Calculated properties

crystal & space group & system & theory & remark & formation energy E_f [eV] \\
\hline
GeSi5N8 & I-4, No. 82 & V_Si (q = 0) (site 1 of 2), 28-atom supercell, elemental reference states & PBE+D3 & doubtful: it includes the strain energy of another functional's geometry & 10.29 \\
WSiC2 & P63mc, No. 186 & V_C (q = 0) (next to 3 Si and 1 W), 32-atom supercell, elemental reference states & PET-OMat-S (machine-learned potential) & - & 1.55 \\
Y2Sc4O9 & R3, No. 146 & V_Sc (q = 0) (5-fold site), 60-atom supercell, elemental reference states & MACE-MPA-0 (machine-learned potential) & - & 9.83 \\
InSc3N4 & I4/mmm, No. 139 & V_In (q = 0), 32-atom supercell, elemental reference states & MACE-MPA-0+D3(BJ) (machine-learned potential) & - & 4.22 \\
Bi3Zr5As & P63/mcm, No. 193 & V_Zr (q = 0) (8-fold site), 36-atom supercell, elemental reference states & PET-MAD-S 1.6 (machine-learned potential) & - & 0.93 \\
SnGe7SSe7 & Pm, No. 6 & V_Se (q = 0) (site 4 of 7), 32-atom supercell, elemental reference states & optB88-vdW & doubtful: it includes the strain energy of another functional's geometry & 1.56 \\
CaF2-type cobalt disilicide & - & V_Si (q = 0), cobalt-rich, 24 atoms/cell & SevenNet-l3i5 (machine-learned potential) & - & 1.52 \\
D022 titanium trialuminide & - & V_Ti (q = 0), aluminum-rich, 36 atoms/cell & GGA-PBEsol & - & 0.91 \\
Hf2ZrS4Se2 & C2/m & neutral Zr interstitial, 27-atom cell, from the pure elements & PET-OMAD-S+D3(BJ) (machine-learned potential) & - & -1.92 \\
Ti2ZrHfO8 & C222, No. 21 & V_Ti (q = 0), 36-atom supercell, elemental reference states & WC & doubtful: it includes the strain energy of another functional's geometry & 12.72 \\
InBi2SbTe6 & - & V_Te (q = 0) (next to 2 Bi and 1 In) in a sheet, 20-atom supercell, elemental reference states & r²SCAN & - & 1.39 \\
SnPtS4 & Imma & neutral O interstitial, 24-atom cell, from the pure elements & GGA-PBEsol & - & -0.99 \\
W2C & P-31m & neutral W interstitial, 27-atom cell, C-rich & GGA-PBE & doubtful: it includes the strain energy of another functional's geometry & 6.97 \\
MoWVSi6 & Fmm2, No. 42 & Vac_Si (q = 0) (next to 1 Mo, 5 Si, 3 V and 1 W), 27-atom supercell, elemental reference states & r2SCAN+SOC & doubtful: it includes the strain energy of another functional's geometry & 3.06 \\
SiGe & P1, No. 1 & V_Ge (q = 0) (next to 1 Ge and 3 Si), germanium-rich, 36 atoms/cell & DFT-LDA & doubtful: it includes the strain energy of another functional's geometry & 3.02 \\
Pt2AgZn & Pmmm & neutral Pt vacancy, under +1% of biaxial strain in the (100) plane ({100} on the underlying tetragonal axes), 32-atom cell, from the pure elements & r²SCAN & doubtful: it includes the strain energy of another functional's geometry & 1.09 \\